Computed values

crystal & case & theory & remark & forward activation barrier from the adsorbed reactant [eV] \\
\hline
surface reaction Al(CH$_3$CH(CH$_2$)CH$_3$)2(Me-amd)(ads) → Al(CH$_3$CH(CH$_2$)CH$_3$)2(ads) + Me-amd(ads) on CoAl(110) with Al/Co termination & Me-amd: N,N'-dimethylacetamidinate & optB88-vdW//rev-vdW-DF2 & the same calculation in rev-vdW-DF2 missed its lab check; the program warned about an electronic state & 0.13 \\